Calculated properties

As₆Ga₇Sb (R3m); LDA (remark: doubtful: it includes the strain energy of another functional's geometry); ΔHf -0.28 eV per atom
Cu₂LuO₂ScTe₂ (P4mm); HSE06; ΔHf -1.90 eV per atom
AlPt₅ (P4/mmm); HSE06; ΔHf -0.48 eV per atom
Cd₃Hg₃S₃Se₂Te (Cm); LDA (remark: doubtful: it includes the strain energy of another functional's geometry); ΔHf -0.35 eV per atom
CLa₃Sn (I4mm); LDA (remark: doubtful: it includes the strain energy of another functional's geometry); ΔHf -0.21 eV per atom
silver aluminium telluride (AgAlTe₂) (I-42d); optB88-vdW; ΔHf -0.35 eV per atom
Hf₃S₄Se₂ (P3m1); HSE06+D3(BJ) (remark: doubtful: it includes the strain energy of another functional's geometry); ΔHf -1.75 eV per atom
Hf₂Se₄Te₂Zr (P3m1); r2SCAN+D3(BJ); ΔHf -1.37 eV per atom